DFT results

- sphalerite zinc selenide, +3% biaxial strain in the (111) plane, other dimensions held: GGA-PBE lowest optical phonon at the zone centre (negative if imaginary) 172.0 cm⁻¹
- silver yttrium gold chloride (Ag2YAuCl6) [Fm-3m]: MS2 (remark: doubtful: it includes the strain energy of another functional's geometry) energy of formation -0.70 eV/atom
- cubic STO [Pm-3m], -1% uniaxial strain along [001]: GW (G0W0@LDA) calculated band gap 3.38 eV; vs expt.: unstrained SrTiO3 (perovskite, Pm-3m): band gap = 3.3 eV
- copper(I) fluoride [I4/mmm]: AM05 density of states within about 0.2 eV of the Fermi level 0.630 states/eV per atom, mean Fermi velocity 1.842 10⁵ m/s, largest spin moment on one atom 0.000 μB